Computed values

Crystal & Space group & Theory & ΔE$_{mix}$ vs. C2/m Ca$_{5}$N$_{2}$Se$_{2}$ and C2/m Ca$_{5}$N$_{2}$S$_{2}$ [meV per atom] \\
\hline
Ca$_{5}$N$_{2}$SeS & Cm & vdW-DF3-opt2 & 2.538 \\